Calculated properties

- amorphous SiO₂ with 4.1 OH/nm², HCOOH adsorbed, slab cell with a surface area of 1.45 nm²: optB88-vdW//r2SCAN+rVV10 (remark: not checked against measurements; one patch of a glass that a learned potential made; the slab has a lower form) molecular adsorption energy (negative if bound) -0.94 eV
- W (110), bare, methoxo(methyl)bis(methylcyclopentadienyl)hafnium adsorbed on a full inhibitor layer of butanal (bound by butanal → C4H7O* + ½ H2; 4.0 per nm²), less one molecule per cell,, slab cell with a surface area of 1.48 nm²: rev-vdW-DF2//r2SCAN+rVV10 (remark: not checked against measurements) molecular adsorption energy (negative if bound) -0.95 eV
- amorphous Si3N4 with 4.3 NH2 and 4.3 NH per nm², Mo(CO)6 adsorbed on a full inhibitor layer of CF3COOH (bound by CF3COOH + NH2* → C2O2F3* + NH3; 3.4 per nm²), 1.16 nm² cell: r2SCAN+rVV10 (remark: not checked against measurements; one patch of a glass that a learned potential made; the slab has a lower form) molecular adsorption energy (negative if bound) -0.69 eV
- O-precovered Ru(0001) (θ = 0.25 ML, hcp hollows, 2×2 structure), RuO4 adsorbed, slab cell with a surface area of 1.01 nm²: rev-vdW-DF2//r2SCAN+rVV10 (remark: not checked against measurements; a lower, reacted state exists) molecular adsorption energy (negative if bound) -3.11 eV
- Mo (110), bare, H2 adsorbed on a full inhibitor layer of chlorotrimethylsilane (bound by SiMe3Cl → SiC3H9* + Cl*; 2.0 per nm²), slab cell with a surface area of 1.54 nm²: r2SCAN+rVV10 (remark: this method missed its lab check on layers' densities and losses) molecular adsorption energy (negative if bound) -0.09 eV
- Si(100)-(2×1) with H-Si-Si-H surface dimers (one H per dimer atom), methoxo(methyl)bis(methylcyclopentadienyl)hafnium adsorbed, slab cell with a surface area of 1.18 nm²: rev-vdW-DF2//r2SCAN+rVV10 (remark: not checked against measurements) molecular adsorption energy (negative if bound) -0.65 eV
- amorphous Ta₂O₅ with 4.7 OH/nm², tricarbonyl(cycloheptatriene)molybdenum adsorbed, slab cell with a surface area of 1.27 nm²: r2SCAN+rVV10 (remark: not checked against measurements; one patch of a glass that a learned potential made; the slab has a lower form) molecular adsorption energy (negative if bound) -1.41 eV
- clean TiN (100) facet, tricarbonyl(trimethylenemethane)ruthenium adsorbed on a full inhibitor layer of benzotriazole (bound by benzotriazole → C6H4N3* + ½ H2; 5.0 per nm²), slab cell with a surface area of 1.78 nm²: rev-vdW-DF2//r2SCAN+rVV10 (remark: not checked against measurements) molecular adsorption energy (negative if bound) -0.31 eV
- amorphous HfO₂ with 6.7 OH/nm², bis(ethylcyclopentadienyl)ruthenium adsorbed on a full inhibitor layer of acetylacetone (enol) (bound by Hacac + OH* → C5H7O2* + H2O; 3.3 per nm²), less one molecule per cell,, slab cell with a surface area of 1.19 nm²: optB88-vdW//r2SCAN+rVV10 (remark: not checked against measurements; crowded by its periodic images; one patch of a glass that a learned potential made) molecular adsorption energy (negative if bound) -1.03 eV
- bare Cu(111), tetrakis(dimethylamido)hafnium adsorbed on a full inhibitor layer of ethanethiol (bound by EtSH → C2H5S* + ½ H2; 6.1 per nm²), less one molecule per cell,, 1.48 nm² cell: optB88-vdW//r2SCAN+rVV10 (remark: not checked against measurements) molecular adsorption energy (negative if bound) -0.96 eV
- amorphous TiO₂ with 4.1 OH/nm², HfCl4 adsorbed on a full inhibitor layer of acetylacetone (enol) (bound by Hacac + OH* → C5H7O2* + H2O; 2.0 per nm²), less one molecule per cell,, slab cell with a surface area of 1.46 nm²: rev-vdW-DF2//r2SCAN+rVV10 (remark: not checked against measurements; a better pose may have been missed; one patch of a glass that a learned potential made) molecular adsorption energy (negative if bound) -1.35 eV
- hydroxylated monoclinic ZrO₂(-111) with 4.5 bridging OH nm⁻², dicarbonyl(methylcyclopentadienyl)(nitrosyl)molybdenum adsorbed, slab cell with a surface area of 1.33 nm²: HSE06-D3(BJ)//r2SCAN+rVV10 (remark: not checked against measurements) molecular adsorption energy (negative if bound) -1.22 eV